Calculated properties

formula	space group	theory	result
triclinic CH8N4O4S	No. 2	r2SCAN+rVV10	elastic constant C45 -0.4 GPa; elastic constant C46 -1.4 GPa; elastic constant C56 0.4 GPa
rhombohedral Rb3Ce3GeS8	No. 166	r2SCAN+rVV10	abs(CQ) for Ge 6.21 MHz; highest ν_NQR(Ge) 1.03 MHz
skutterudite BaRu4Sb12	-	DFT (r2SCAN)	absorption cross section per unit volume of a small sphere in water from 400 to 700 nm 6.4 μm²/μm³; absorption cross section per unit volume of a small sphere in water from 700 to 1350 nm 2.7 μm²/μm³
hexagonal scandium platinum aluminum silicide (Sc3PtAl3Si2)	No. 189	DFT (r2SCAN)	EFG tensor eigenvalue Vzz for Sc 0.65 ×10²¹ V/m²; EFG asymmetry (Sc) 0.01; abs(CQ) for Sc 3.43 MHz; highest ν_NQR(Sc) 0.735 MHz; EFG tensor eigenvalue Vzz for Al -1.50 ×10²¹ V/m²; EFG asymmetry (Al) 0.59
orthorhombic Y-Sc-Cu compound Y5ScCu6	No. 71	DFT (r2SCAN)	calculated band-gap energy 0.00 eV
rhombohedral francium barium cobalt fluoride (FrBa2Co2F9)	No. 160	r2SCAN+U shifted to the HSE06 gap	E_onset (direct absorption, α = 1/μm) 5.98 eV; calculated energy difference ΔE (absorption onset minus band gap) 0.84 eV; E_onset (direct absorption, α = 10/μm) 7.05 eV; direct optical absorption coefficient α at λ = 589 nm 0.00 per μm; theoretical maximum power conversion efficiency of a 0.5 μm thick solar cell from direct absorption 0.0 %
Nd3Te4	I-43d	r2SCAN+rVV10	absorption cross section per unit volume of a small sphere in water from 400 to 700 nm 6.3 μm²/μm³; absorption cross section per unit volume of a small sphere in water from 700 to 1350 nm 6.3 μm²/μm³
hexagonal Y-Ni-Ga compound YNiGa	No. 189	DFT (r2SCAN)	electronic density of states at the Fermi level N(EF) 0.77 per eV per atom
tetragonal Ni-Ir-Ga-Al compound NiIrGaAl	No. 99	DFT (r2SCAN)	lightness (L*) 71; CIELAB a* (+ red, − green) 4; b* (CIELAB color) 7; C* (CIELAB color) 8
tetragonal KNa2O(OH)	No. 107	r2SCAN shifted to the HSE06 gap	long-wavelength limit of the optical refractive index n∞ 1.61; high-frequency dielectric constant ε∞ 2.58; refractive index n (λ = 589 nm) 1.64; zero-frequency electronic birefringence Δn(0) 0.048; birefringence Δn at 589 nm 0.052; Abbe coefficient 26
rhombohedral bismuth zinc rhodium oxide (Bi2ZnRhO6)	No. 146	DFT (r2SCAN)	net spin moment 0.10 μ_B/atom
ullmannite nickel antimony sulfide	-	DFT (r2SCAN)	plasma frequency ωp 2.51 eV; root-mean-square Fermi velocity 3.16 ×10⁵ m/s; interconnect figure of merit ρλ 28.6 ×10⁻¹⁶ Ω m²